Computed values

When the reaction F(g) → F(surface) on Ru(0001) slab with a (2×2) O_hcp adlayer at ¼ ML and 11.9 added F adatoms per nm² (1.01 nm² cell) is calculated with r2SCAN+rVV10 (remark: this method missed its lab check; a rebuilt layer, which a real surface needn't reach), the average ΔE of reaction over the coverage range from zero to the present coverage is -3.67 eV.

We ran r2SCAN+rVV10 on the reaction O(surface) + 2 HBr(g) → 2 Br(surface) + H2O(g) on initially bare amorphous InGaZnO4, after replacing 0.9 O per nm² by 2 Br each (1.16 nm² cell) (remark: not checked against measurements; one patch of a glass that a learned potential made) and found that its average ΔE of reaction over the coverage range from zero to the present coverage is -3.45 eV.

We ran rev-vdW-DF2//r2SCAN+rVV10 on the reaction O(surface) + 2 HF(g) → 2 F(surface) + H2O(g) on rearranged form of fluorinated monoclinic HfO2(-111), with F, after replacing 2.3 O per nm² by 2 F each (1.31 nm² cell) (remark: not checked against measurements; a rebuilt layer, which a real surface needn't reach) and found that its average ΔE of reaction over the coverage range from zero to the present coverage is -1.22 eV and its average ΔE of reaction over the coverage range from 1.5 per nm² to the present coverage is -1.32 eV.

We ran RPBE//r2SCAN+rVV10 on the reaction N(surface) + 3/2 Cl2(g) → 3 Cl(surface) + 1/2 N2(g) on Cl-substituted β-Si3N4(0001) (rearranged, initially clean, 1.3 N replaced per nm², 3 Cl per replaced N) (1.50 nm² cell) (remark: not checked against measurements; a rebuilt layer, which a real surface needn't reach; its edge-sharing tetrahedra may be unusually reactive) and found that its average ΔE of reaction over the coverage range from zero to the present coverage is -7.88 eV.

When the reaction 1/2 Cl2(g) → Cl(surface) on Si(111) terminated with 1 ML Cl (one per top Si atom) and carrying an extra 6.9 Cl/nm² (1.15 nm² cell) is calculated with RPBE//r2SCAN+rVV10 (remark: r2SCAN+rVV10 missed its lab check on metals; a rebuilt layer, which a real surface needn't reach), the average ΔE of reaction over the coverage range from zero to the present coverage is -0.89 eV and the average ΔE of reaction over the coverage range from 5.2 per nm² to the present coverage is -1.43 eV.

When the reaction HF(g) → HF(surface, split or whole) on rearranged model of F-containing a-Al2O3 with HF adsorbed at an areal density of 7.2 nm⁻² (1.11 nm² cell) is calculated with rev-vdW-DF2//r2SCAN+rVV10 (remark: not checked against measurements; a rebuilt layer, which a real surface needn't reach; one patch of a glass that a learned potential made), the average ΔE of reaction over the coverage range from zero to the present coverage is -1.19 eV and the average ΔE of reaction over the coverage range from 5.4 per nm² to the present coverage is -1.10 eV.

We ran r2SCAN+rVV10 on the reaction H2S(g) → S(surface) + H2(g) on S adsorbed on clean Cu(110), coverage 1.4 nm⁻² (0.72 nm² cell) (remark: this method missed its lab check) and found that its average ΔE of reaction over the coverage range from zero to the present coverage is -1.96 eV.

We ran rev-vdW-DF2//r2SCAN+rVV10 on the reaction HI(g) → I(surface) + 1/2 H2(g) on initially bare Ir(111), after adsorbing 11.8 I per nm² (0.76 nm² cell) (remark: r2SCAN+rVV10 missed its lab check; a rebuilt layer, which a real surface needn't reach) and found that its average ΔE of reaction over the coverage range from zero to the present coverage is -0.91 eV.

We ran HSE06//r2SCAN+rVV10 on the reaction OH(surface) + 1/2 Br2(g) → Br(surface) + 1/2 O2(g) + 1/2 H2(g) on hydroxylated anatase TiO2 (001) surface, terminal OH density 4.7 nm⁻², following replacement of 3.1 OH nm⁻² by Br (1.28 nm² cell) (remark: not checked against measurements) and found that its average ΔE of reaction over the coverage range from zero to the present coverage is 2.09 eV.

When the reaction O(surface) + Br2(g) → 2 Br(surface) + 1/2 O2(g) on Br-substituted bixbyite In2O3(111) (initially bare, 6.8 O nm⁻² replaced, 2 Br for each) (1.78 nm² cell) is calculated with r2SCAN+rVV10 (remark: not checked against measurements; a rebuilt layer, which a real surface needn't reach), the average ΔE of reaction over the coverage range from zero to the present coverage is -0.39 eV.

When the reaction OH(surface) + 1/2 Cl2(g) → Cl(surface) + 1/2 O2(g) + 1/2 H2(g) on α-quartz SiO2(0001) with a geminal silanol density of 9.7 nm⁻², after 0.7 nm⁻² of surface OH was swapped for Cl (1.44 nm² cell) is calculated with r2SCAN+rVV10 (remark: not checked against measurements), the average ΔE of reaction over the coverage range from zero to the present coverage is 2.01 eV.

We ran r2SCAN+rVV10 on the reaction N(surface) + 3/2 Cl2(g) → 3 Cl(surface) + 1/2 N2(g) on initially clean (100) surface of TiN after 1.4 N per nm² have each been replaced by 3 Cl (0.71 nm² cell) (remark: not checked against measurements) and found that its average ΔE of reaction over the coverage range from zero to the present coverage is -5.56 eV.

When the reaction HF(g) → F(surface) + 1/2 H2(g) on initially bare AlN(10-10), after adsorbing 2.2 F per nm² (0.93 nm² cell) is calculated with RPBE//r2SCAN+rVV10 (remark: not checked against measurements), the average ΔE of reaction over the coverage range from zero to the present coverage is -0.83 eV.

We ran rev-vdW-DF2//r2SCAN+rVV10 on the reaction 1/2 Br2(g) → Br(surface) on initially bare Pt(111), after adsorbing 7.5 Br per nm² (0.80 nm² cell) (remark: r2SCAN+rVV10 missed its lab check; a rebuilt layer, which a real surface needn't reach; r2SCAN+rVV10's magnetism here may be an artefact) and found that its average ΔE of reaction over the coverage range from zero to the present coverage is -1.24 eV and its average ΔE of reaction over the coverage range from 5.0 per nm² to the present coverage is -0.91 eV.

When the reaction O(g) → O(surface) on RuAl(110) surface carrying 23.9 adsorbed oxygen atoms per nm², with no adsorbates beforehand (1.00 nm² cell) is calculated with r2SCAN+rVV10 (remark: this method missed its lab check; a rebuilt layer, which a real surface needn't reach; r2SCAN+rVV10's magnetism here may be an artefact), the average ΔE of reaction over the coverage range from zero to the present coverage is -6.76 eV.

When the reaction Cl(surface) + HF(g) → F(surface) + HCl(g) on Si0.5Ge0.5(100)-(2×1), with one Cl on each dimer atom, after replacing 4.9 Cl per nm² by F (1.23 nm² cell) is calculated with rev-vdW-DF2//r2SCAN+rVV10 (remark: r2SCAN+rVV10 missed its lab check on metals; a rebuilt layer, which a real surface needn't reach; one random arrangement of the alloy), the average ΔE of reaction over the coverage range from zero to the present coverage is -0.13 eV and the average ΔE of reaction over the coverage range from 3.3 per nm² to the present coverage is -0.13 eV.

When the reaction OH(surface) + HBr(g) → Br(surface) + H2O(g) on GaN(0001) with 75% of the surface Ga atoms terminated by OH and 25% by H2O, after replacement of 2.9 OH/nm² with Br (1.05 nm² cell) is calculated with HSE06//r2SCAN+rVV10 (remark: not checked against measurements; a rebuilt layer, which a real surface needn't reach; the polar slab has an unscreened field; the starting surface has a lower form), the average ΔE of reaction over the coverage range from zero to the present coverage is -0.69 eV and the average ΔE of reaction over the coverage range from 1.0 per nm² to the present coverage is -0.69 eV.

When the reaction 1/2 S2(g) → S(surface) on S adsorbed on clean Al(110), coverage 8.9 nm⁻² (0.90 nm² cell) is calculated with r2SCAN+rVV10 (remark: this method missed its lab check; a rebuilt layer, which a real surface needn't reach), the average ΔE of reaction over the coverage range from zero to the present coverage is -2.70 eV and the average ΔE of reaction over the coverage range from 6.7 per nm² to the present coverage is -2.57 eV.

When the reaction 1/2 Cl2(g) → Cl(surface) on Cl/O/Mo(110) (7.2 Cl nm⁻² adsorbed after ½ ML O in threefold hollows with 2×1 order) (1.12 nm² cell) is calculated with r2SCAN+rVV10 (remark: this method missed its lab check; a rebuilt layer, which a real surface needn't reach), the average ΔE of reaction over the coverage range from zero to the present coverage is -2.17 eV and the average ΔE of reaction over the coverage range from 3.6 per nm² to the present coverage is -1.67 eV.

When the reaction HCl(g) → Cl(surface) + 1/2 H2(g) on GaAs(110) surface carrying 17.7 adsorbed chlorine atoms per nm², with no adsorbates beforehand (1.35 nm² cell) is calculated with rev-vdW-DF2//r2SCAN+rVV10 (remark: r2SCAN+rVV10 missed its lab check on metals; a rebuilt layer, which a real surface needn't reach), the average ΔE of reaction over the coverage range from zero to the present coverage is -0.53 eV.

When the reaction OH(surface) + 1/2 Br2(g) → Br(surface) + 1/2 O2(g) + 1/2 H2(g) on hydroxylated (0001) surface of wurtzite ZnO with 5.6 nm⁻² bridging OH, after Br-for-OH exchange of 1.8 nm⁻² (1.08 nm² cell) is calculated with RPBE//r2SCAN+rVV10 (remark: not checked against measurements; a rebuilt layer, which a real surface needn't reach; the polar slab has an unscreened field), the average ΔE of reaction over the coverage range from zero to the present coverage is 0.60 eV.

When the reaction 1/2 Cl2(g) → Cl(surface) on monolayer MoS2 with 8.6 Cl per nm² adsorbed (1.40 nm² cell) is calculated with RPBE//r2SCAN+rVV10 (remark: not checked against measurements; a rebuilt layer, which a real surface needn't reach), the average ΔE of reaction over the coverage range from zero to the present coverage is 0.37 eV and the average ΔE of reaction over the coverage range from 2.9 per nm² to the present coverage is 0.17 eV.

We ran RPBE//r2SCAN+rVV10 on the reaction OH(surface) + 1/2 F2(g) → F(surface) + 1/2 O2(g) + 1/2 H2(g) on reconstructed hydroxylated hexagonal La2O3(0001) (OH-terminated) with 5.0 OH/nm² replaced by F (1.20 nm² cell) (remark: not checked against measurements) and found that its average ΔE of reaction over the coverage range from zero to the present coverage is -1.24 eV.

When the reaction 1/2 H2(g) → H(surface) on InP(110) surface carrying 8.2 adsorbed hydrogen atoms per nm², with no adsorbates beforehand (1.47 nm² cell) is calculated with (RPA+rSE)@PBEsol//r2SCAN+rVV10 (remark: r2SCAN+rVV10 missed its lab check on metals), the average ΔE of reaction over the coverage range from zero to the present coverage is -0.17 eV.

We ran rev-vdW-DF2//r2SCAN+rVV10 on the reaction HF(g) → HF(surface, split or whole) on rearranged configuration of a-Ta2O5 with surface OH after HF adsorption at 3.1 molecules/nm² (1.27 nm² cell) (remark: not checked against measurements; one patch of a glass that a learned potential made) and found that its average ΔE of reaction over the coverage range from zero to the present coverage is -1.33 eV and its average ΔE of reaction over the coverage range from 1.6 per nm² to the present coverage is -1.34 eV.

When the reaction HF(g) → HF(surface, split or whole) on rearranged clean β-Ga2O3(010) + 10.2 adsorbed HF per nm² (1.37 nm² cell) is calculated with rev-vdW-DF2//r2SCAN+rVV10 (remark: not checked against measurements; a rebuilt layer, which a real surface needn't reach), the average ΔE of reaction over the coverage range from zero to the present coverage is -1.48 eV and the average ΔE of reaction over the coverage range from 7.3 per nm² to the present coverage is -1.17 eV.

When the reaction O(surface) + 2 HF(g) → 2 F(surface) + H2O(g) on F-substituted α-MoO3(010) (initially bare, 10.8 O replaced per nm², 2 F per replaced O) (1.29 nm² cell) is calculated with HSE06//r2SCAN+rVV10 (remark: not checked against measurements; a rebuilt layer, which a real surface needn't reach; the slab may be too thin), the average ΔE of reaction over the coverage range from zero to the present coverage is -0.39 eV and the average ΔE of reaction over the coverage range from 7.0 per nm² to the present coverage is -0.28 eV.

We ran HSE06//r2SCAN+rVV10 on the reaction O(surface) + 2 HCl(g) → 2 Cl(surface) + H2O(g) on (-111) surface of monoclinic ZrO2, bare at first, after ligand exchange of 0.8 O per nm² at a ratio of 2 Cl per O (1.33 nm² cell) (remark: not checked against measurements) and found that its average ΔE of reaction over the coverage range from zero to the present coverage is -2.06 eV.

We ran r2SCAN+rVV10 on the reaction H(g) → H(surface) on initially bare Ni(111), after adsorbing 19.2 H per nm² (0.62 nm² cell) (remark: this method missed its lab check) and found that its average ΔE of reaction over the coverage range from zero to the present coverage is -2.90 eV.